At the PET-MAD-S 1.6 (machine-learned potential) level, a (11-20)-oriented surface of rhombohedral Al2AsBi (space group R3m, no. 160) (4.2 Å film) shows a surface energy of 0.44 J/m^2.

According to r²SCAN+D3(BJ), a (10-11)-oriented surface of ilmenite-type lithium metaniobate (13.0 Å film) has a surface energy of 1.07 J/m^2.

According to LDA, a (11-20)-oriented surface of rhombohedral ordered SnS0.2Se0.8 (space group R-3m, no. 166) (4.2 Å film) (remark: doubtful: it includes the strain energy of another functional's geometry) has a surface energy of 0.35 J/m^2.

According to PBE, a (001)-oriented surface of cubic vanadium(IV) carbide (12.5 Å film) has a surface energy of 1.19 J/m^2. Experimentally, VC (Fm-3m) has a mean surface energy of 1.35 J/m².

According to PBE, a (11-20)-oriented surface of hexagonal iron palladium (FePd) (space group P-6m2, no. 187) (4.1 Å film) has a surface energy of 1.63 J/m^2.

At the PBE+D3(BJ) level, the (001) surface of clinopyroxene MgGeO3 (space group C2/c) (5.1 Å film) (remark: doubtful: it includes the strain energy of another functional's geometry) shows a surface energy of 1.39 J/m^2.

According to PBE, a (11-20)-oriented surface of hexagonal ordered Ta0.5Nb0.5N (space group P-6m2, no. 187) (6.0 Å film) has a surface energy of 2.45 J/m^2.

According to PBE, the (11-20) surface of RuPdSi4 (space group R-3m) (4.0 Å film) (remark: doubtful: it includes the strain energy of another functional's geometry) has a surface energy of 1.03 J/m^2.